Simulation summary

Within SevenNet-0 (machine-learned potential), orthorhombic ordered MnAl₀.₅Ga₂.₅ (space group C222) is found to have a heat of formation of -0.05 eV atom⁻¹.
Within DFT (PBEsol), trigonal LaScPd₂Ga₂ (space group P3̄m1) is found to have a DOS near EF (about ±0.2 eV) of 0.675 states/eV per atom.
Within vdW-DF3-opt1, Zr incorporated on the Sc sublattice in cubic YScAl₄ (space group F4̄3m) (1 in 8) is found to have a DOS near EF (about ±0.4 eV) of 0.547 states/eV per atom.
Within BLYP, orthorhombic Ti₃C(010) surface (space group Immm) (12.5 Å film) is found to have a DOS near EF (about ±0.2 eV) of 0.905 states/eV per atom.
monoclinic K₂HgSeTe (space group P2₁/m) was studied in HSE06 hybrid DFT, where its atomic volume equals 38.6 Å³/atom.
orthorhombic ordered Hf₀.₅Ti₀.₅MoN (space group Imma) was studied in MACE-MPA-0 (machine-learned potential), where its polycrystalline transverse sound velocity equals 3.347 km/s and its θD from the mean sound velocity equals 480.0 K.
The (11-20) surface of Ni3Cu (space group R-3m) (7.4 Å film) was studied in DFT (PBEsol), where its DOS near EF (about ±0.2 eV) equals 1.451 states/eV per atom, its spin polarisation near the Fermi level equals -77.97 % and its maximum local spin moment equals 0.780 μB.
Within HSE12s, orthorhombic Ra₂MgSb₂ (space group Ibam) is found to have a calculated max. energy gap near EF of 1.195 eV and a calculated HOMO-LUMO gap of 1.195 eV.
A neutral C vacancy (site 3 of 3) in Hf6Zr2C3N5 (space group Cm) (48-atom cell, from the pure elements) was studied in r2SCAN meta-GGA, where its formation energy E_f equals 2.01 eV.
A neutral Y-on-Al antisite in tetragonal MgY₂Al (space group P4/mmm) (32-atom cell, from the pure elements) was studied in AM05 (remark: doubtful: it includes the strain energy of another functional's geometry), where its formation energy E_f equals 1.59 eV.
Within MS1, neutral S at an interstitial site in hexagonal BaSi₂ (space group P6/mmm) (36-atom cell) is found to have a DOS near EF (about ±0.4 eV) of 0.484 states/eV per atom.
rhombohedral AgNCO (space group R3̄) was studied in HSE06 hybrid DFT, where its calculated max. energy gap near EF equals 4.227 eV and its calculated HOMO-LUMO gap equals 4.227 eV.
N incorporated on the O sublattice (site 4 of 6) in monoclinic CdZn₂O₃ (space group Pm) (4.17% N) was studied in DFT (PBEsol), where its net spin magnetisation per cell equals 1.038 μB and its maximum local spin moment equals 0.458 μB.
Within r2SCAN meta-GGA, a neutral vacant Mo site (site 3 of 3) in tetragonal Mo₇Ag (space group P4/mmm) (32-atom cell, Mo-rich) is found to have a formation energy E_f of 2.95 eV.
Within DFT-LDA, monoclinic La₆GeTe₃S₂(010) surface (space group C2/m) (19.3 Å film) is found to have a DOS near EF (about ±0.2 eV) of 0.475 states/eV per atom.
A neutral Zr-on-vanadium antisite in monoclinic ZrVO₄ (space group P2/c) (24-atom cell, from the pure elements) was studied in DFT (PBEsol), where its formation energy E_f equals -2.42 eV.